DFT results

Ir (Fm-3m), P trapped at a vacancy, P next to 12 Ir / r2SCAN meta-GGA / shortest P-Ir distance: 2.45 Å / distance of P from the nearest ideal Ir site (a vacated one): 0.41 Å